First-principles data

compound, symmetry, theory, calculated absorption threshold measured from the band-gap energy [eV], "E_onset (direct absorption, α = 10/μm) [eV]", α_dir(589 nm) [per μm], ideal PCE at 0.5 μm absorber thickness (direct transitions only) [%]
LiIrF6, R-3, r²SCAN shifted to the HSE06 gap, 0.04, 2.00, 14, 13.9
Hg2Cd2ZnTe5, I-4m2, r²SCAN shifted to the HSE06 gap with spin–orbit coupling, 0.00, 1.74, 14, 18.9